Compound & Symmetry & System & Functional & Remark & Result \\
\hline
Na$_{2}$TeF$_{6}$ & P312 & - & HSE06+BSE & - & binding energy E$_{bind}$ of the lowest momentum-direct exciton 1.896 eV; lowest bright exciton energy 3.063 eV; E$_{onset}$ (α = 10 μm⁻¹) 2.947 eV; R(589 nm) 6.749 %; refractive index at 589 nm 1.702 \\
BaSeP$_{2}$O$_{8}$ & C2/m & - & DFT-HSE06 & - & Se-site bond length averaged over the 6 nearest neighbours 2.007 Å \\
WAl2 & P6422 & - & DFT-PBEsol & - & density of states within about 0.2 eV of the Fermi energy 0.737 states/eV per atom \\
Sr$_{4}$ZnCdSi$_{4}$O$_{2}$S$_{12}$ & P-4 & +2% uniaxial strain along [100] & MACE-MPA-0 (machine-learned potential) & - & atomic volume 23.7 Å³/atom \\
RbHg$_{2}$AlTe$_{4}$ & I222 & - & DSH & - & computed smallest valence-to-conduction band gap at the same k-point 2.239 eV \\
LaLu5Ru4Ni2 & I4/mmm & - & vdW-DF-cx & doubtful: it includes the strain energy of another functional's geometry & heat of formation -0.38 eV atom⁻¹ \\
Na2HgMnCl6 & R3 & - & DFT-r2SCAN & - & m$_{e}$* 0.55 mₑ \\
NiAs-type MgTe & P6$_{3}$/mmc & +3% biaxial strain in the (0001) plane & DFT-PBEsol & - & m$_{e}$* 0.28 mₑ \\